First-principles data

| formula | space group | case | theory | result |
|---|---|---|---|---|
| ZrSnPtS6 | P3m1, trigonal | - | EV93 | computed largest energy gap near the Fermi level 0.830 eV; computed energy separation between the highest filled and lowest empty states 0.830 eV |
| Sc3Ni2Ga(110) surface | P4/mmm, tetragonal | 11.2 Å slab | r²SCAN | average nearest-neighbor distance 2.653 angstrom; film thickness (nucleus to nucleus) 9.174 angstrom; shortest interatomic distance d_min 2.475 angstrom |